Simulation summary

ordered In2S1.5Se1.5 (space group R32) | r²SCAN | theoretical smallest direct gap: 0.265 eV
K2ClBr (space group R-3m), +1.5% biaxial strain in the (0001) plane | GGA-PBEsol | strain normal to the (0001) plane: -1.666 %
GaAlAsSb (space group R3m), (0001)-plane biaxial strain: -1.5% | HSE06@PBE | theoretical band gap: 0.92 eV
Pt3CoSi4 (space group P21/m), +1% biaxial strain in the (010) plane | GGA-PBEsol | longest distance from Si to its first shell of neighbours: 3.047 Å | strain normal to the (010) plane: -1.144 %
RuNiAl4 (space group I4/mmm), (001)-plane biaxial strain: -1.5% | WC | density of states within about 0.2 eV of the Fermi level: 0.456 states/eV per atom
In2AlPAs2 (space group Cm) | GGA-PBE | lattice constant a: 13.92 Å | lattice constant b: 4.210 Å | lattice constant c: 5.957 Å | density: 4.597 g/cm³ | mean distance to the nearest neighbour: 2.486 Å | β of the conventional cell: 115.2 °
In7GaTeSe7 (space group P3m1) | PET-MAD-S 1.6+D3(BJ) (machine-learned potential) | lowest optical phonon at the zone centre (negative if imaginary): 12.20 cm⁻¹
cubic CaTiO3 (space group Pm-3m), at 6 GPa | PET-OMAD-S (machine-learned potential) (remark: without LO-TO splitting) | highest zone-center phonon: 617 cm-1